| compound | system | functional | remark | energy of mixing from SnS2 and SnSe2 as such sheets [meV/atom] |
|---|---|---|---|---|
| ordered SnSe0.25S1.75 | 2D sheet | DFT (LDA) | doubtful: the cell and its end members may not have kept one structure | 2.421 |